DFT results

With r2SCAN, against HSE06's band edges, we obtain for Li on the Mg site in Mg2RhTaO6 (R3, rhombohedral) a defect's acceptor level, above the valence-band top of 0.98 eV and a defect's deepest level, from the nearer band edge of 0.98 eV.

Calculations on Sc on the Hf site in Hf2ON2 (Iba2, orthorhombic) with r2SCAN, against HSE06's band edges yield a defect's acceptor level, above the valence-band top of 0.24 eV and a defect's deepest level, from the nearer band edge of 0.24 eV.

Calculations on P on the S site in InAlS3 (C2/m, monoclinic) with r2SCAN, against HSE06's band edges yield a defect's acceptor level, above the valence-band top of 0.64 eV and a defect's deepest level, from the nearer band edge of 0.64 eV.

Calculations on Si on the vanadium site in RhVO4 (Cmcm, orthorhombic) with r2SCAN, against HSE06's band edges yield a defect's acceptor level, above the valence-band top of 0.48 eV and a defect's deepest level, from the nearer band edge of 0.48 eV.

Calculations on Sb on the Te site in KLiTe (P4/nmm, tetragonal) with r2SCAN+rVV10, against HSE06's band edges yield a defect's acceptor level, above the valence-band top of 1.30 eV.

With r2SCAN, against HSE06's band edges, we obtain for Tl on the Pb site in PbTiO3 (R3m, rhombohedral) a defect's acceptor level, above the valence-band top of 0.85 eV and a defect's deepest level, from the nearer band edge of 0.85 eV.

Calculations on the H interstitial in SrThI6 (P-31c, trigonal) with r2SCAN+rVV10, against HSE06's band edges yield a defect's acceptor level, above the valence-band top of 2.05 eV and a defect's deepest level, from the nearer band edge of 2.02 eV.

With r2SCAN+rVV10, against HSE06's band edges, we obtain for Se on Br's site in CuZnBr3 (C222) a defect's acceptor level, above the valence-band top of 1.45 eV and a defect's deepest level, from the nearer band edge of 1.45 eV.

Calculations on the H interstitial in Ca2BiF (P2_1/c, monoclinic) with r2SCAN+rVV10, against HSE06's band edges yield a defect's acceptor level, above the valence-band top of 0.63 eV and a defect's deepest level, from the nearer band edge of 0.63 eV.

Calculations on Se on Br's site in Sr2NBr (R-3m) with r2SCAN, against HSE06's band edges yield a defect's acceptor level, above the valence-band top of 0.61 eV and a defect's deepest level, from the nearer band edge of 0.61 eV.